{"formula": "Hg2B23P10As10Sb5", "sg": "C2, #5", "case": "far pair", "xc": "DFT (LDA)", "calculated E_LUMO − E_HOMO [eV]": 0.125}
{"formula": "IrCoSi4", "sg": "P4/mmm, #123", "case": "neutral silicon-on-cobalt antisite (Si_Co), 24-atom cell", "xc": "DFT-r2SCAN", "DOS near EF (about ±0.4 eV) [states/eV per atom]": 0.240}
{"formula": "NiAl2O4 (nickel aluminate)", "sg": "I41/amd, #141", "case": "nickel-site tungsten (W_Ni), 1 in 4", "xc": "HSE12s", "DOS near EF (about ±0.4 eV) [states/eV per atom]": 0.000, "total spin moment per cell [μ_B]": 2, "maximum local spin moment [μ_B]": 1.785}
{"formula": "β1-AlCu3", "xc": "r2SCAN+rVV10+SOC", "DOS near EF (about ±0.4 eV) [states/eV per atom]": 0.256}